{"compound": "the reaction Rh(EtCp)(chd)* → Rh(cyclo[C(CHCH3)CHCHCHCH])(chd)* + H* on Rh(211) precovered with 7.9 O per nm²", "system": "1.78 nm² cell, chd: 1,3-cyclohexadiene", "method": "harmonic transition-state theory on RPBE//rev-vdW-DF2", "remark": "the layer rearranges into a higher form than its reference, and a lower one may exist; an adsorbate's ring lies on the surface, and has nearly left its metal; may be too fast, as any rise to the separated fragments isn't counted; the reactant is unbound in this method, so this means little", "log10 kf(200 °C) in s⁻¹": 3.9, "log10 kf(300 °C) in s⁻¹": 5.5, "log10 kf(400 °C) in s⁻¹": 6.6}